{"formula": "4H-SiC", "case": "carbon self-interstitial (Cᵢ), net spin 1 μB at charge +1 and 2 μB at charge 0", "xc": "HSE06", "remark": "the spin is unsure; such energies were too low in their lab check", "Eem for electron capture at q = +1 (vertical, if radiative) [eV]": 1.09, "optical ionization energy (vertical) for electron detrapping from charge 0 [eV]": 2.04, "photon energy of vertical emission on hole capture at charge 0, if radiative [eV]": 1.10, "vertical valence-band-to-defect transition energy, initial charge +1 [eV]": 2.05}
{"formula": "gas-phase reaction RhCl3 + SiH4 → RhHCl2 + SiH3Cl", "xc": "PBE0-D3(BJ)", "remark": "not checked against measurements; a ground state's spin is unsure", "molar enthalpy of reaction, Δ_rH_m, at 298 K [kJ/mol]": -104.4, "reaction entropy at 298 K and 1 bar [J/(mol K)]": 24}
{"formula": "the gas-phase dissociative electron attachment e⁻ + AsCl2Br → AsCl2 + Br⁻", "xc": "B2GP-PLYP-D3(BJ)//ωB97X-D3(BJ)", "remark": "not checked against measurements", "thermochemical threshold at 0 K [eV]": -0.67}
{"formula": "Fe", "sg": "Im-3m", "case": "C migration by the interstitial mechanism, ferromagnetic", "xc": "RPBE + harmonic transition-state theory", "remark": "this method missed its lab check on diffusivities", "log10 of the diffusion coefficient in m²/s at 100 °C": -18.8, "log10 of the diffusion coefficient in m²/s at 400 °C": -13.4, "log10 of the diffusion coefficient in m²/s at 800 °C": -10.9, "Arrhenius activation energy Ea of diffusion at 400 °C [eV]": 0.89, "log10 of the diffusion pre-exponential factor D0 (m²/s) at 400 °C": -6.8}
{"formula": "surface reaction SiI₃OC(CH₃)(CHC(CH₃)(O))(ads) → acac(ads) + SiI₃(ads) on PtSi(011) with Si termination (lattice parameters b < a < c)", "case": "acac: acetylacetonate", "xc": "RPBE//rev-vdW-DF2", "remark": "only an estimate, as no saddle converged", "transition-state energy referenced to the vapor-phase reactant [eV]": 0.06}
{"formula": "β-Ga₂O₃", "case": "magnesium dopant on a gallium site (MgGa), octahedral Ga site, charge -1, no free-carrier scattering, 1e20 defects/cm³, averaged over directions", "xc": "PBEsol (partly with r2SCAN force constants) + T-matrix and Boltzmann transport", "remark": "the same calculation in r2SCAN missed its lab check on dopants that give free carriers; the defect's scattering is probably a little low", "lattice thermal conductivity (T = 300 K, boundary mean free path Λb = 20 nm) [W/(m·K)]": 5.55, "lattice thermal conductivity (T = 300 K, boundary mean free path Λb = 100 nm) [W/(m·K)]": 9.01, "lattice thermal conductivity (T = 300 K, boundary mean free path Λb = 1000 nm) [W/(m·K)]": 13.6}
{"formula": "ZnTe", "sg": "F-43m", "case": "interstitial W", "xc": "r2SCAN+rVV10 with HSE06 band edges", "remark": "a lower state may be missing; a charge may not be stable", "maximum stable charge state, q_max [e]": 3, "minimum stable charge state [e]": -2}
{"formula": "monoclinic HfO2", "sg": "P21/c", "case": "Rh on Hf's site, net spin 0 μB at charge -1 and 1 μB at charge -2", "xc": "HSE06 + one-dimensional multiphonon theory", "remark": "the carrier changes its orbital on the way; from an extrapolated curve; such values missed their lab check badly, and real capture can be far faster", "electron-capture cross section of the -1 charge state at 300 K, direct multiphonon process [cm²]": 2.9e-17, "electron-capture cross section of the -1 charge state at 150 K, direct multiphonon process [cm²]": 7.6e-18, "electron-capture cross section of the -1 charge state at 450 K, direct multiphonon process [cm²]": 5e-17, "nonradiative electron capture coefficient at 300 K, direct multiphonon emission, for a center initially in charge state -1 [cm³/s]": 2.7e-10, "thermal activation energy of σn near 300 K, electron capture at q = -1 [eV]": 0.04}